DFT results

With r²SCAN, we obtain for (NH4)3Ga2(PO4)3 (C2/c) a magnetic moment of 0.00 μB per atom.
With PBEsol, we obtain for monoclinic Cd(IO3)2 (cadmium iodate) (No. 4) a calculated least direct gap of 3.19 eV.